Sr2SnSe3 [Imm2] by r2SCAN+rVV10 → density 4.94 g/cm³, energy above competing phases 34 meV/atom, cohesive energy 4.29 eV/atom
MgTaB4 [P6/mmm] by r2SCAN → density 7.35 g/cm³, energy above competing phases 36 meV/atom, cohesive energy 6.25 eV/atom, states at Fermi level 0.28 per eV per atom
Rh4H3 [Pm-3m] by r2SCAN+rVV10 → density 11.06 g/cm³, energy above competing phases 72 meV/atom, cohesive energy 4.27 eV/atom, states at Fermi level 0.62 per eV per atom
NaCu3TiSe4 [P-43m] by r2SCAN → density 4.77 g/cm³, energy above competing phases 0 meV/atom, cohesive energy 3.86 eV/atom